[LDA+SOC] MgPt₂In intermetallic (space group P4/mmm, tetragonal): density of states N(E) averaged over approximately EF ± 0.2 eV = 0.282 states/eV per atom
[PBEsol] BaHfLi₂SSe₃ (space group Cm, monoclinic): mean radius of the first coordination shell around the lithium site = 2.954 Å